Calculations on the reaction RhF6(g) + 3 [AlH(CH3)2]2(g) → Rh(s) + 1/2 Al(CH3)3(g) + 5 Al(CH3)2F(g) + 1/2 Al(CH3)F2(g) + 3 H2(g) with RPBE//rev-vdW-DF2 (remark: this method missed its lab check, putting depositions too far uphill) yield an electronic reaction energy of -13.86 eV, a reaction free energy with each gas at 1 bar (200 °C) of -17.85 eV, a reaction free energy with each gas at 1 bar (300 °C) of -18.62 eV and a reaction free energy with each gas at 1 bar (400 °C) of -19.40 eV.
Calculations on the reaction Ru(CH2CHCHCH2)(CO)3(g) + 9/16 chd(g) → Ru(s) + 15/16 C6H6(g) + 13/16 CH2CHCHCH2(g) + 3/2 CO2(g) (chd: 1,3-cyclohexadiene) with RPBE//rev-vdW-DF2 (remark: this method missed its lab check, putting depositions too far uphill) yield an electronic reaction energy of -1.16 eV, a reaction free energy with each gas at 1 bar (200 °C) of -2.12 eV, a reaction free energy with each gas at 1 bar (300 °C) of -2.31 eV and a reaction free energy with each gas at 1 bar (400 °C) of -2.50 eV.
With optB88-vdW//rev-vdW-DF2, we obtain for the reaction MoF5(g) + 5/8 Si2Cl6(g) + 15/8 H2(g) → Mo(s) + 5/4 SiF4(g) + 15/4 HCl(g) (remark: this method missed its lab check, putting depositions too far uphill) an electronic reaction energy of -2.60 eV, a reaction free energy with each gas at 1 bar (200 °C) of -3.38 eV, a reaction free energy with each gas at 1 bar (300 °C) of -3.54 eV and a reaction free energy with each gas at 1 bar (400 °C) of -3.71 eV.
Calculations on the reaction 1/2 [IrCl3]2(g) + 3/2 SiH4(g) → Ir(s) + 3/2 SiCl2(g) + 3 H2(g) with rev-vdW-DF2 (remark: this method missed its lab check, putting depositions too far uphill) yield an electronic reaction energy of -2.21 eV, a reaction free energy with each gas at 1 bar (200 °C) of -3.92 eV, a reaction free energy with each gas at 1 bar (300 °C) of -4.24 eV and a reaction free energy with each gas at 1 bar (400 °C) of -4.56 eV.